{"compound": "Mg4VO5", "space_group": "C2/m", "system": "temperature: 300", "method": "Boltzmann equation in r2SCAN+U", "remark": "without scattering by spins", "smallest principal value of the lattice thermal conductivity tensor at 300 K from the Boltzmann transport equation with r²SCAN+U [W/(m K)]": 21.41}
{"compound": "Ca2VCl6", "space_group": "C2/m", "method": "Boltzmann equation in r2SCAN+U+rVV10", "remark": "without scattering by spins", "smallest principal value of the lattice thermal conductivity tensor at 300 K from the Boltzmann transport equation with r²SCAN+U [W/(m K)]": 0.68, "orientation-averaged phonon thermal conductivity at T = 300 K from r²SCAN+U Boltzmann transport calculations [W/(m K)]": 3.48}
{"compound": "MnVO4", "space_group": "Imma", "method": "Boltzmann equation in r2SCAN+U+rVV10", "remark": "without scattering by spins", "smallest principal value of the lattice thermal conductivity tensor at 300 K from the Boltzmann transport equation with r²SCAN+U [W/(m K)]": 5.57, "r2SCAN+U Boltzmann-transport phonon thermal conductivity anisotropy factor (highest/lowest direction) at T = 300 K": 3.70, "orientation-averaged phonon thermal conductivity at T = 300 K from r²SCAN+U Boltzmann transport calculations [W/(m K)]": 14.29, "mean phonon thermal conductivity κph at 300 K and 50 nm grain size calculated using r2SCAN with Hubbard U and van der Waals corrections [W/(m K)]": 8.3}
{"compound": "LiCo8O16", "space_group": "P-1", "method": "Boltzmann equation in r2SCAN+U+rVV10", "remark": "without scattering by spins", "smallest principal value of the lattice thermal conductivity tensor at 300 K from the Boltzmann transport equation with r²SCAN+U [W/(m K)]": 2.03, "r2SCAN+U Boltzmann-transport phonon thermal conductivity anisotropy factor (highest/lowest direction) at T = 300 K": 35.50, "average lattice thermal conductivity at 300 K (dispersion-corrected r2SCAN+U) [W/(m K)]": 45.4}
{"compound": "LaMoO3", "space_group": "Pnma", "method": "Boltzmann equation in r2SCAN+U+rVV10", "remark": "without scattering by spins", "smallest principal value of the lattice thermal conductivity tensor at 300 K from the Boltzmann transport equation with r²SCAN+U [W/(m K)]": 5.20, "r2SCAN+U Boltzmann-transport phonon thermal conductivity anisotropy factor (highest/lowest direction) at T = 300 K": 1.08, "orientation-averaged phonon thermal conductivity at T = 300 K from r²SCAN+U Boltzmann transport calculations [W/(m K)]": 5.41, "mean phonon thermal conductivity κph at 300 K and 20 nm grain size calculated using r2SCAN with Hubbard U and van der Waals corrections [W/(m K)]": 2.48}
{"compound": "CaCoF6", "space_group": "R-3", "method": "Boltzmann equation in r2SCAN+U+rVV10", "remark": "without scattering by spins", "smallest principal value of the lattice thermal conductivity tensor at 300 K from the Boltzmann transport equation with r²SCAN+U [W/(m K)]": 1.61, "r2SCAN+U Boltzmann-transport phonon thermal conductivity anisotropy factor (highest/lowest direction) at T = 300 K": 1.40, "orientation-averaged phonon thermal conductivity at T = 300 K from r²SCAN+U Boltzmann transport calculations [W/(m K)]": 1.82, "mean phonon thermal conductivity κph at 300 K and 20 nm grain size calculated using r2SCAN with Hubbard U and van der Waals corrections [W/(m K)]": 1.32}
{"compound": "NiSb2O4", "space_group": "P42/mbc", "method": "Boltzmann equation in r2SCAN+U+rVV10", "remark": "without scattering by spins", "smallest principal value of the lattice thermal conductivity tensor at 300 K from the Boltzmann transport equation with r²SCAN+U [W/(m K)]": 2.46, "r2SCAN+U Boltzmann-transport phonon thermal conductivity anisotropy factor (highest/lowest direction) at T = 300 K": 1.27, "average lattice thermal conductivity at 300 K (dispersion-corrected r2SCAN+U) [W/(m K)]": 2.68}